DFT results

compound, system, functional, result
"Hf(NEtMe)4 adsorbed on fluorinated α-Al2O3(0001), with 15.3 bridging F per nm²", "coverage 0.73 per nm², intact", r2SCAN+rVV10, shortest nonbonded distance from adsorbate H to surface F 2.49 Å; largest change in Hf-N bond length on adsorption -0.012 Å; largest change in C-C bond length on adsorption -0.010 Å
aniline adsorbed on α-cristobalite SiO2(101) with 4.9 F per nm², "coverage 0.61 per nm², intact", r2SCAN+rVV10, shortest nonbonded distance from adsorbate H to surface F 2.35 Å